DFT results

SrCaZn4P4 (space group C2/m); PBE; directional harmonic mean hole mass ⟨1/mh*⟩⁻¹ 0.210 m₀
ordered Zr0.5Ti0.5Si2 (space group Amm2, no. 38), neutral silicon vacancy (V_{Si}) (site 3 of 4), 30-atom cell, from the pure elements; r2SCAN; defect formation enthalpy ΔHf 1.48 eV
MoSi4C5 (space group P3m1, no. 156), boron substitutional on silicon (B_{Si}) (site 4 of 4), 1 in 16; GFN1-xTB (tight binding); density of states within about 0.4 eV of the Fermi energy 0.307 states/eV per atom
In2NAs (space group R3m, no. 160), neutral interstitial hydrogen (H_{i}), under -2% of biaxial strain in the (0001) plane (on the ordered crystal's own axes), 28-atom cell; PBE; density of states within about 0.4 eV of the Fermi energy 0.223 states/eV per atom
Al2S3 (space group R-3c, no. 167), (0001) surface plane, 8.2 Å film; PBEsol; E_vac − E_CBM 4.66 eV
Ga3As2Sb (space group Cm, no. 8), beryllium substitutional on gallium (Be_{Ga}) (site 2 of 6), 16.7% Be; PBEsol (remark: doubtful); lattice parameter c 11.51 Å
MgHgZn3S5 (space group Cm, no. 8); vdW-DF-C09; computed largest Eg near the Fermi energy 0.949 eV; computed energy gap between occupied and unoccupied states 0.949 eV
AuInSn2, (110) film, about 7 Å thick (on the ordered crystal's own axes); r2SCAN (remark: doubtful); density of states within about 0.2 eV of the Fermi energy 0.471 states/eV per atom
MgCuAs (space group P4/nmm, no. 129), (001) surface plane, 12.6 Å film; PBE; computed bandgap energy 0.00 eV
Zr2Ge2PCl (space group P4mm, no. 99), neutral antisite chlorine on the germanium sublattice (Cl_{Ge}), 24-atom cell, from the pure elements; PBE; defect formation enthalpy ΔHf 1.14 eV
ZrSnTe4 (space group P2/m, no. 10), sheet, 1 layer; PBE+D3(BJ); mean nearest-neighbour distance 2.904 Å; z_max − z_min of the atomic positions 3.601 Å; lattice constant a 3.920 Å; unit cell dimension b 7.133 Å
Bi3SbTe6 (space group Cm, no. 8), neutral tellurium vacancy (V_{Te}) (site 2 of 6), 30-atom cell, from the pure elements; PBEsol+D3(BJ) (remark: doubtful: it includes the strain energy of another functional's geometry); defect formation enthalpy ΔHf 2.30 eV
Te2GeO6 (space group P21/c), (010) surface, 6.9 Å film; r2SCAN; computed bandgap energy 3.04 eV
NiPt2Fe3 (space group C2/m); PBE; computed bandgap energy 0.00 eV
ordered KCl0.5Br0.5 (space group R-3m, no. 166), (10-10) surface plane, 7.6 Å film; LDA; E_vac − E_CBM 2.62 eV
ordered Cd0.5Zn0.5S (space group R3m, no. 160), (11-20) surface plane, 5.9 Å film; LDA; valence band maximum below the vacuum level 6.19 eV
Pd2GeSi (space group Pmn21), (100) surface, 6.9 Å film; PBE; vacuum work function 4.35 eV
HfZrTi2N2 (space group Cmmm, no. 65); r2SCAN (remark: doubtful: it includes the strain energy of another functional's geometry); formation energy -1.39 eV/atom
Te5Se (space group P2, no. 3); PBE; lattice constant a 5.814 Å; unit cell dimension b 4.534 Å; lattice parameter c 7.728 Å; volumetric mass density 5.845 g/cm^3; mean nearest-neighbour distance 2.770 Å; β angle of the conventional unit cell 90.94 degrees
LiAgCl2 (space group Pmmn, no. 59); PBEsol; directional harmonic mean hole mass ⟨1/mh*⟩⁻¹ 0.962 m₀; modulus of rigidity (Hill average) 12.66 GPa; E_VRH 34.60 GPa; max. Γ phonon freq. (computed cell) 261.7 cm⁻¹; ν (Hill average) 0.366; isotropic aggregate VP 3.801 km/s
Zr2TiC3 (space group Immm), (001) surface, 9.7 Å film; PBE; surface energy γ 3.11 J/m2
ScAgGe (space group P31m), Ga substituting for Ge (next to 6 Ag and 3 Sc), 1 in 18; SevenNet-l3i5 (machine-learned potential); substitution energy E_sub 0.07 eV
Ge2Si (space group C2/m), (100) surface, 17.8 Å film, hydrogen-capped; PBE; E_vac − E_CBM 3.49 eV
ordered Zr0.25Ti0.75Si (space group Pm, no. 6), tungsten substitutional on zirconium (W_{Zr}), 1 in 4; LAK (remark: doubtful: it includes the strain energy of another functional's geometry); substitution energy E_sub 1.95 eV